DFT results

- trigonal SnGe₂SeTe₂(112̄0) in P3m1, d_slab = 6.3 Å: DFT (PBE) calculated band gap Eg 0.5 eV
- orthorhombic Sn₂Au₂NiAg in Cmcm: DFT (PBE) D(E) averaged from about 0.4 eV below to about 0.4 eV above EF 0.518 states/eV per atom
- AuCdSb in F-43m: DFT-LDA D(E) averaged from about 0.4 eV below to about 0.4 eV above EF 0.296 states/eV per atom
- Nb6AlSb in Pm-3, neutral Nb-on-Sb antisite, 32-atom cell, from the pure elements: PET-OMAD-S (machine-learned potential) energy of formation 1.4 eV